crystal	symmetry	system	functional	result	experiment
Ta3AlC	Cmcm	-	DFT (PBEsol)	crystallographic density Dx 13.24 g/cc; decomposition energy ΔEd (compound minus competing phases) 25 meV per atom; DOS(EF) 0.38 per eV per atom	-
CuHgSI	Pna21	-	r2SCAN meta-GGA	crystallographic density Dx 6.62 g/cc; decomposition energy ΔEd (compound minus competing phases) 18 meV per atom; energy of cohesion 2.43 eV atom⁻¹	CuHgSI (orthorhombic, low-temperature): density 6.71 g/cm³
NbNi4	Imma	-	r2SCAN meta-GGA	crystallographic density Dx 9.24 g/cc; decomposition energy ΔEd (compound minus competing phases) 58 meV per atom; energy of cohesion 5.15 eV atom⁻¹; DOS(EF) 0.39 per eV per atom	-
trirutile magnesium bismuthate	-	-	r2SCAN meta-GGA	crystallographic density Dx 7.81 g/cc; decomposition energy ΔEd (compound minus competing phases) 14 meV per atom; energy of cohesion 3.98 eV atom⁻¹	-
CaNb3O6	Immm	-	r2SCAN+rVV10	crystallographic density Dx 5.70 g/cc; decomposition energy ΔEd (compound minus competing phases) 9 meV per atom; energy of cohesion 6.87 eV atom⁻¹	-
Cs2BiHgBr6	Fm-3m	-	r2SCAN+rVV10	crystallographic density Dx 5.08 g/cc; decomposition energy ΔEd (compound minus competing phases) 75 meV per atom; energy of cohesion 2.61 eV atom⁻¹; DOS(EF) 0.20 per eV per atom	-
La3ZrO	Pm-3m	-	DFT (PBEsol)	crystallographic density Dx 6.95 g/cc; decomposition energy ΔEd (compound minus competing phases) 91 meV per atom; DOS(EF) 1.02 per eV per atom	-
NbGeAs	P4/nmm	-	r2SCAN meta-GGA	crystallographic density Dx 7.81 g/cc; decomposition energy ΔEd (compound minus competing phases) 21 meV per atom; energy of cohesion 4.89 eV atom⁻¹; DOS(EF) 0.31 per eV per atom	-
Pd2Al	Pnma	-	r2SCAN meta-GGA	crystallographic density Dx 9.26 g/cc; decomposition energy ΔEd (compound minus competing phases) -28 meV per atom; energy of cohesion 4.76 eV atom⁻¹; DOS(EF) 0.37 per eV per atom	density 9.339 g/cm³ (X-ray)
CdAl4As4Se	Imm2	-	r2SCAN meta-GGA	crystallographic density Dx 4.18 g/cc; decomposition energy ΔEd (compound minus competing phases) 13 meV per atom; energy of cohesion 3.59 eV atom⁻¹	-
InI (indium(I) iodide)	Cmcm	-	r2SCAN+rVV10	crystallographic density Dx 5.58 g/cc; decomposition energy ΔEd (compound minus competing phases) -50 meV per atom; energy of cohesion 2.57 eV atom⁻¹	density 5.31 g/cm³ (orthorhombic, 298 K), cohesive energy 2.35 eV per atom
CdBeSe2	Pna21	-	r2SCAN meta-GGA	crystallographic density Dx 5.22 g/cc; decomposition energy ΔEd (compound minus competing phases) 25 meV per atom; energy of cohesion 3.31 eV atom⁻¹	-
Ra10(PO4)6S	P-3	-	r2SCAN meta-GGA	crystallographic density Dx 6.31 g/cc; decomposition energy ΔEd (compound minus competing phases) 10 meV per atom; energy of cohesion 5.61 eV atom⁻¹	-
m = 4 monophosphate tungsten bronze W2O4(PO4)	-	-	r2SCAN meta-GGA	crystallographic density Dx 5.71 g/cc; decomposition energy ΔEd (compound minus competing phases) -3 meV per atom; energy of cohesion 6.17 eV atom⁻¹; DOS(EF) 0.22 per eV per atom	-
AgInSeS	Cc	-	r2SCAN+rVV10	crystallographic density Dx 5.38 g/cc; decomposition energy ΔEd (compound minus competing phases) 5 meV per atom; energy of cohesion 3.42 eV atom⁻¹	-
ScInO3	R-3	-	r2SCAN meta-GGA	crystallographic density Dx 5.65 g/cc; decomposition energy ΔEd (compound minus competing phases) 37 meV per atom; energy of cohesion 5.81 eV atom⁻¹	-
tetragonal LaVO4	I41/amd	-	r2SCAN+rVV10	crystallographic density Dx 4.67 g/cc; decomposition energy ΔEd (compound minus competing phases) -165 meV per atom; energy of cohesion 6.74 eV atom⁻¹	-
Ca3WO6	P21/c	-	r2SCAN meta-GGA	crystallographic density Dx 5.17 g/cc; decomposition energy ΔEd (compound minus competing phases) 8 meV per atom; energy of cohesion 6.19 eV atom⁻¹	-
LaPtGeSi	Cmcm	spin polarization neglected	r2SCAN meta-GGA	crystallographic density Dx 8.81 g/cc; energy of cohesion 5.55 eV atom⁻¹; DOS(EF) 0.341 per eV per atom	-
RbMgPO4 (rubidium magnesium phosphate)	Pna21	-	r2SCAN meta-GGA	crystallographic density Dx 3.06 g/cc; decomposition energy ΔEd (compound minus competing phases) -33 meV per atom; energy of cohesion 5.17 eV atom⁻¹	-
CoC4N2H4Cl2	Cmmm	-	r2SCAN meta-GGA	crystallographic density Dx 2.27 g/cc; decomposition energy ΔEd (compound minus competing phases) 178 meV per atom; energy of cohesion 4.61 eV atom⁻¹	-
Y4RuIn3	Im-3m	-	r2SCAN meta-GGA	crystallographic density Dx 6.75 g/cc; decomposition energy ΔEd (compound minus competing phases) 90 meV per atom; energy of cohesion 4.24 eV atom⁻¹; DOS(EF) 0.78 per eV per atom	-
Tb2InGe2	P4/mbm	-	r2SCAN meta-GGA	crystallographic density Dx 8.42 g/cc; decomposition energy ΔEd (compound minus competing phases) -6 meV per atom; DOS(EF) 0.44 per eV per atom	-
Mg2NbN3	Cmc21	-	r2SCAN meta-GGA	crystallographic density Dx 3.86 g/cc; decomposition energy ΔEd (compound minus competing phases) 44 meV per atom; energy of cohesion 5.23 eV atom⁻¹	-
MgZnTeS	P3m1	-	r2SCAN meta-GGA	crystallographic density Dx 4.02 g/cc; decomposition energy ΔEd (compound minus competing phases) 64 meV per atom; energy of cohesion 3.16 eV atom⁻¹	-
HfZr5Si4	P4/m	-	r2SCAN meta-GGA	crystallographic density Dx 6.67 g/cc; decomposition energy ΔEd (compound minus competing phases) 0 meV per atom; energy of cohesion 6.27 eV atom⁻¹; DOS(EF) 0.72 per eV per atom	-
Mn4O7	P-1	-	r2SCAN meta-GGA	crystallographic density Dx 5.03 g/cc; decomposition energy ΔEd (compound minus competing phases) 16 meV per atom; energy of cohesion 5.01 eV atom⁻¹	-
Ra2CoO3	Immm	-	r2SCAN+rVV10	crystallographic density Dx 8.35 g/cc; decomposition energy ΔEd (compound minus competing phases) 33 meV per atom; energy of cohesion 4.96 eV atom⁻¹	-
Sc6AsS3	P21/m	-	r2SCAN meta-GGA	crystallographic density Dx 3.72 g/cc; decomposition energy ΔEd (compound minus competing phases) 35 meV per atom; energy of cohesion 5.16 eV atom⁻¹; DOS(EF) 0.57 per eV per atom	-
Bi6IrO12	R-3	-	DFT (PBEsol)	crystallographic density Dx 9.71 g/cc; decomposition energy ΔEd (compound minus competing phases) 9 meV per atom	-
double perovskite La2MgZrO6	-	-	r2SCAN+rVV10	crystallographic density Dx 6.19 g/cc; decomposition energy ΔEd (compound minus competing phases) -4 meV per atom; energy of cohesion 7.00 eV atom⁻¹	-
LiSrSbS3	P21/c	-	r2SCAN meta-GGA	crystallographic density Dx 3.50 g/cc; decomposition energy ΔEd (compound minus competing phases) 1 meV per atom; energy of cohesion 3.82 eV atom⁻¹	-